Calculated properties

formula, symmetry, case, method, remark, result
La in place of Hf at the 180° domain wall on (010) in polar orthorhombic (Pca21) Hf0.5Zr0.5O2, -, "with the tetragonal pattern kept and the polar layers in register, cations ordered in planes that alternate along c, at -1% biaxial strain across the polar axis, charge -1, defect at (0, 0, 0) of the non-polar parent's cell, one defect per 53 Å² of wall, wall moving with oxygen staying in its cation tetrahedron", PBEsol on r2SCAN+rVV10 geometries, not checked against measurements, barrier for the same area of wall without the defect 0.080 eV
gaseous FeBr2(CO)2, -, name: dibromodicarbonyliron, binary-encounter-Bethe (BEB) theory on G0W0 levels//ωB97X-D3(BJ), not checked against measurements, total electron-impact ionization cross section at 70 eV 17.3 Å²; total electron-impact ionization cross section at 100 eV 17.0 Å²; total electron-impact ionization cross section at 200 eV 14.0 Å²; total electron-impact ionization cross section at 500 eV 8.53 Å²; total electron-impact ionization cross section at 1000 eV 5.28 Å²
β-gallium sesquioxide, -, "calcium-germanium pair (Ca_Ga–Ge_Ga), in its lowest form at each charge", hybrid DFT (HSE06), the supercell may bias an open shell's anisotropy; not checked against measurements, "change in formation energy at a hydrostatic volume change of -1.5% (charge +1, Fermi level at the valence band top) 204 meV; change in formation energy at a hydrostatic volume change of +1.5% (charge +1, Fermi level at the valence band top) -210 meV; change in formation energy at -2% biaxial strain in the (001) plane (charge +1, Fermi level at the valence band top) 403 meV; change in formation energy at +2% biaxial strain in the (001) plane (charge +1, Fermi level at the valence band top) -353 meV; change in formation energy at -1% strain under uniaxial stress along [100] (charge +1, Fermi level at the valence band top) 50 meV; change in formation energy at +1% strain under uniaxial stress along [100] (charge +1, Fermi level at the valence band top) -48 meV"
2H-moly disulfide, #194, "nitrogen-tantalum pair (N_S–Ta_Mo), 2H polytype, at the measured lattice, charge -1, Cs symmetry, local vibrational mode: the highest of 3, mainly a stretch of Ta-N", DFT (r2SCAN), -, isotope shift of the harmonic wavenumber (¹⁵N in place of ¹⁴N at the defect's N) -18.6 cm-1
clean AlN(000-1) slab with Al adatoms in 2×2 periodicity, -, "reaction AlCl3(g) → AlCl2* + Cl* (dissociative adsorption; AlCl2 goes to the N rest atom and Cl to the Al adatom) at an adatom and the nearest rest atom (bare Al and bare N), 1.00 nm² cell", transition-state theory on rev-vdW-DF2//r2SCAN+rVV10, r2SCAN+rVV10 missed its lab check on barriers, "log10 of the rate constant of crossing the barrier in s⁻¹ (from the adsorbed state, 1100 °C) 11.4; log10 of the rate constant of crossing the barrier in s⁻¹ (from the adsorbed state, 1350 °C) 11.7; log10 of the rate constant of crossing the barrier in s⁻¹ (from the adsorbed state, 1600 °C) 12.0"
S diffusion along the coincidence interface of Cu(111) with two sheets of graphene, -, "matched at 12:13 surface cells, rotated by 16.1°, graphene strained by -1.5% and -1.5%", r2SCAN+rVV10, the same calculation in r2SCAN missed its lab check; an idealized interface, "activation energy including any defect formation (along [-101]) 0.99 eV; activation energy including any defect formation (along [1-21]) 0.99 eV; activation energy in the easiest direction minus the bulk's -0.61 eV; activation energy in the easiest direction minus the bulk's, plus the segregation energy -2.12 eV"
an O vacancy near the interface of amorphous ZrO2 on amorphous Al2O3, -, 0.6 Å into the amorphous ZrO2 from interface 1, DFT (r2SCAN), one site in one model; shallow levels aren't counted; a lower structure may be missing, stable charge with the Fermi level at the VBM of amorphous ZrO2 2 e; stable charge with the Fermi level at the CBM of amorphous ZrO2 0.00 e
non-crystalline In–Ga–Zn oxide with [In]:[Ga]:[Zn] = 10:1:1, -, O atom (of those within 4 Å) whose 1s level changes most at an O vacancy (charge +2), r2SCAN with a full core hole, such values missed their lab check; a learned potential made the glass; some sites aren't minima in HSE06; some sites include a lasting rearrangement of the glass, "shift of the centroid of the O K-edge absorption (relative to the same atom without the defect, mean over 33 sites) -0.12 eV; shift of the centroid of the O K-edge absorption (relative to the same atom without the defect, lowest of 33 sites) -0.87 eV; shift of the centroid of the O K-edge absorption (relative to the same atom without the defect, highest of 33 sites) 0.74 eV; scatter (1σ) of the shift of the centroid of the O K-edge absorption (over 33 sites) 0.30 eV; shift of the centroid of the O K-edge absorption (relative to the same atom without the defect, mean over the 3 sites where it's bonded to 2 In, 1 Ga and 1 Zn) -0.39 eV; shift of the centroid of the O K-edge absorption (relative to the same atom without the defect, mean over the 6 sites where it's bonded to 3 In) 0.08 eV"
gas-phase DEA channel IrF(CO)3 + e⁻ → IrF(CO)2⁻ + CO, -, -, CCSD(T)//ωB97X-D3(BJ), not checked against measurements, thermochemical threshold energy at 0 K -0.52 eV
clean silicon (111) surface with its 2×2 adatom–rest-atom reconstruction, -, "surface Si atom (bonded to 3 Si, and to C of the adsorbate; 0.3 Å above the adsorbate-free surface's top heavy atom) beside reacted AlMe2Cl (split into CH3AlCl (on Si) and CH3 (on Si)), coverage 0.65 per nm²", HSE06 ΔSCF on r2SCAN+rVV10 geometries, "its lab check passed, but had no case like this; the real surface's full reconstruction is left out; other products may be lower", "core-level Si 2p3/2 binding energy (from the vacuum level of the adsorbate-free surface, calibrated to one measured line) 104.54 eV; core-level Si 2p3/2 binding-energy shift (relative to the substrate's own line) 0.44 eV"
hcp Ru symmetric tilt grain boundary with boundary plane (30-31) and tilt axis [1-210], -, "pulled along its normal at 0 K with the lateral lattice held, 60-site bicrystal 2.7 Å across at its narrowest with boundaries 12 Å apart, 450 eV cutoff, strain counted from the clean bicrystal's length, tension positive", DFT (r2SCAN), a lower structure of the boundary may exist; the cell's two boundaries interact; not fully relaxed, normal stress (at 15% strain) 19.5 GPa
gas-phase ion-pair formation e⁻ + Co(CO)2(NO)(py) → Co(CO)(NO)(py)⁻ + CO⁺ + e⁻, -, py: pyridine, r2SCAN-D4//ωB97X-D3(BJ), not checked against measurements; the double hybrid and the other functionals disagree, thermochemical threshold energy at 0 K 14.18 eV
amorphous indium-zinc oxide (1:3 In:Zn), -, "O atom (bonded to 1 In and 3 Zn; 3.37 Å from the defect) at an O vacancy (charge 0; the missing O was bonded to 4 Zn; nearest metals Zn at 1.6 Å, Zn at 1.8 Å, Zn at 1.9 Å, Zn at 2.1 Å and Zn at 3.5 Å)", HSE06 on r2SCAN geometries, such values missed their lab check; a learned potential made the glass, quadrupole coupling C_Q of ¹⁷O 2.04 MHz
fluorinated monoclinic HfO2(-111) surface (18.3 F/nm²), -, "O atom (bonded to C; one of 5 alike) of intact adsorbed dicobalt hexacarbonyl tert-butylacetylene, coverage 0.76 per nm²", r2SCAN ΔSCF on r2SCAN+rVV10 geometries, "not checked against measurements; the surface is metastable, as it has a lower form; a bond of the surface opens; less sure, as electrons probably drifted into a level that the hole pulls down", core-level O 1s binding-energy shift (relative to O bonded to C in gaseous CCTBA) -0.03 eV; final-state (screening) part of the O 1s shift (relative to O bonded to C in gaseous CCTBA) -0.76 eV
"Ge dangling bond backed by Si_2Ge, with added Cl, in the interface region of SiO2 on a strain-relaxed Si0.75Ge0.25(001) substrate", -, 0.9 Å into the Si0.75Ge0.25 from interface 1, hybrid DFT (HSE06), one site in one model; shallow levels aren't counted; a lower structure may be missing, stable charge across the gap of Si0.75Ge0.25 0.00 e
amorphous indium-zinc oxide (1:1 In:Zn), -, "In atom (bonded to 5 O; to 6 O without the defect; 2.52 Å from the defect) at an O vacancy (charge +2; the missing O was bonded to 4 In; nearest metals In at 2.3 Å, In at 2.5 Å, In at 2.7 Å, In at 2.8 Å and Zn at 3.1 Å)", DFT (r2SCAN), "not checked against measurements; a learned potential made the glass; includes a lasting rearrangement of the glass; without the cell's charged background, about 0.2 eV higher per unit of positive charge; with the core hole its sign may differ", initial-state In 1s binding-energy shift (relative to its element's mean in the defect-free film) 0.14 eV; initial-state In 1s binding-energy shift (relative to the same atom without the defect) 0.25 eV
bare Cu(111) slab, -, "adsorbed product of the step GeH4 → GeH3* + H*, coverage 1.14 per nm²", r2SCAN on r2SCAN+rVV10 geometries, the product may have lower forms, work function with the adsorbate 4.67 eV
surface reaction CH3CH2OH_ads → CH3CH2O_ads + H_ads on Mo(110) with 3.6 × 10¹⁴ cm⁻² of preadsorbed PF3, -, 1.12 nm² cell, r2SCAN+rVV10//rev-vdW-DF2, the same calculation in rev-vdW-DF2 missed its lab check on clean surfaces' barriers; any barrier to entering the layer is left out, energy of the transition state relative to the gas-phase reactant -1.03 eV
rhodium monosilicide, #62, "interstitial titanium (Ti_i) diffusion, axes b < a < c", RPBE on r2SCAN geometries, not checked against measurements, migration barrier (along [010]) 0.40 eV; migration barrier (within the (100) plane) 0.78 eV; migration barrier (in all three dimensions) 1.12 eV; solution energy at the highest saddle (against bulk Ti) 2.86 eV
pristine InP(110), -, "surface P atom (bonded to 3 In, and to W of the adsorbate; 0.3 Å below the adsorbate-free surface's top heavy atom) beside the adsorbed product of the step WF6 → WF5* + F*, coverage 0.68 per nm²", r2SCAN ΔSCF on r2SCAN+rVV10 geometries, "its lab check passed, but had no case like this; the product may have lower forms", initial-state part of the P 2p3/2 shift (relative to the substrate's own line) 0.14 eV
splitting of Zr(OH)F2-OZr(OH)3 (ZrO2 model cluster) at the Zr–O bond by H2O2 (its O–O bond remaining unbroken) under aqueous conditions, -, "3 further explicit waters, etchant at 1 mol/L, a path on which the metal first binds the new group", ωB97M-V/C-PCM//B3LYP-D4, "this method missed its lab check; includes the metal's uptake of water; the metal may hold too few waters; forms with a further bridge, which can be much lower, were left out", "Gibbs energy of the fourth transition state relative to the separated reactants (Zr-O breaks, 25 °C) -99.3 kJ/mol; Gibbs energy of the product complex relative to the separated reactants (25 °C) -129.4 kJ/mol"
gaseous WO2Cl2, -, name: dichlorodioxotungsten, binary-encounter-Bethe (BEB) theory on G0W0 levels//ωB97X-D3(BJ), not checked against measurements, total electron-impact ionization cross section at 200 eV 10.8 Å²; total electron-impact ionization cross section at 500 eV 6.48 Å²; total electron-impact ionization cross section at 1000 eV 3.97 Å²
Al7BN8, #8, "substitutional platinum impurity at the boron site (Pt_B), an ordered alloy", DD-RSH-CAM, -, "distance from the Pt atom to its nearest neighbour, N (charge 0) 2.07 Å; displacement of the Pt atom from the lattice site (charge 0) 0.34 Å; distance from the Pt atom to its nearest neighbour, N (charge -1) 2.08 Å; displacement of the Pt atom from the lattice site (charge -1) 0.38 Å; distance from the Pt atom to its nearest neighbour, N (charge -2) 2.19 Å; displacement of the Pt atom from the lattice site (charge -2) 0.38 Å"
non-crystalline In–Ga–Zn oxide with [In]:[Ga]:[Zn] = 3:2:1, -, "O atom (bonded to 2 In and 1 Ga; 3.03 Å from the defect) at an O vacancy (charge 0; the missing O was bonded to 1 Ga and 3 Zn; nearest metals Zn at 1.6 Å, Ga at 1.7 Å, Zn at 2.3 Å, Zn at 2.5 Å and In at 3.2 Å)", LAK on r2SCAN geometries, such values missed their lab check; a learned potential made the glass, quadrupole coupling C_Q of ¹⁷O 4.99 MHz
(0001)-oriented hexagonal La2O3 with a hydroxylated surface carrying 10.0 OH sites per nm², -, "surface O atom (bonded to H and 2 La, and to Zr of the adsorbate; 0.1 Å above the adsorbate-free surface's top heavy atom) beside the adsorbed product of the step O-H* + Zr(NMe2)4 → O-Zr(NMe2)3* + HNMe2, coverage 0.83 per nm²", PBEsol ΔSCF on r2SCAN+rVV10 geometries, "its lab check passed, but had no case like this; one of several forms of this termination; the surface is metastable, as it has a lower form; the product may have lower forms; a little less sure, as it converged slowly", "core-level O 1s binding energy (from the vacuum level of the adsorbate-free surface, calibrated to one measured line) 534.74 eV"
amorphous In-Ga-Zn oxide (In:Ga:Zn = 5:1:3), -, "Zn atom (neighbours O at 1.92, 1.95 and 1.98 Å; H at 1.77 Å; nearest metal In at 2.98 Å; 1.76 Å from the defect) at an O vacancy holding one H (charge -1; as H on metal; the missing O was bonded to 4 In; nearest metals In at 1.7 Å, In at 1.8 Å, In at 2.2 Å, In at 2.4 Å and Zn at 3.2 Å)", LAK on r2SCAN geometries, "such values missed their lab check; a learned potential made the glass; it may ionize in a larger cell; metals trap two of the electrons, and in HSE06 such forms are almost never as stable as charge +1", quadrupole coupling C_Q of ⁶⁷Zn 19.1 MHz; field-gradient asymmetry η 0.06
amorphous indium-zinc oxide (1:5 In:Zn), -, "Zn atom (bonded to 4 O; to 5 O without the defect; 2.35 Å from the defect) at an O vacancy with one H 2.6 Å away (charge +1; as H on metal; the missing O was bonded to 1 In and 3 Zn; the metals nearest to the vacant site are Zn at 2.4 Å, Zn at 2.6 Å, Zn at 2.7 Å, In at 2.9 Å and Zn at 3.1 Å)", DFT (r2SCAN), "not checked against measurements; a learned potential made the glass; includes a lasting rearrangement of the glass; without the cell's charged background, about 0.2 eV higher per unit of positive charge; with the core hole its sign may differ", initial-state Zn 1s binding-energy shift (relative to its element's mean in the defect-free film) 0.32 eV; initial-state Zn 1s binding-energy shift (relative to the same atom without the defect) 0.37 eV
moly disilicide, #139, interstitial oxygen (O_i) diffusion, RPBE on rescaled r2SCAN geometries, not checked against measurements, migration barrier for diffusion within the (001) plane (without zero-point energy) 0.85 eV; migration barrier for diffusion within the (001) plane (with zero-point energy from r2SCAN) 0.82 eV
zinc-blende GaAs, F-43m, "Se on As's site next to a vacancy of Ga, charge 0, spin 1, about Cs symmetry", r2SCAN on HSE06 geometries, the ground state is unsure, net spin on all the As atoms 1.70 electrons; net spin on all the Ga atoms 0.28 electrons; net spin on all the Se atoms 0.02 electrons
amorphous indium-gallium oxide (1:1 In:Ga), -, "In atom (bonded to 5 O and 1 H; to 6 O without the defect; 2.28 Å from the defect) at an O vacancy holding one H (charge +1; as H on metal; the missing O was bonded to 2 In and 1 Ga; nearest metals Ga at 1.7 Å, In at 2.2 Å, In at 2.3 Å, In at 3.6 Å and In at 3.7 Å)", LAK on r2SCAN geometries, "such values missed their lab check, which had only other elements; a learned potential made the glass", quadrupole coupling C_Q of ¹¹⁵In -274 MHz
alpha-aluminum(III) oxide, #167, "yttrium-zinc pair (Y_Al–Zn_Al), charge +1, spin 1, about C1 symmetry, nucleus: Al with 6 O at 1.83 to 2.01 Å, 1.89 Å from the atom with the most spin", DD-PBE0 on HSE06 geometries, the isotropic part lacks core polarization, isotropic ²⁷Al hyperfine coupling a -13.1 MHz; axial ²⁷Al hyperfine coupling b (A∥ = a + 2b) 0.63 MHz
Y at an Cu site in a-Cu50Zr50, -, mean over sites, DFT (r2SCAN), not checked against measurements; a learned potential made the glass; some hops differ from the host atom's; only 1 site gave a value; sites were chosen for an easy hop of the host's atom, binding energy to a neighbouring Cu vacancy (positive if they attract) -0.15 eV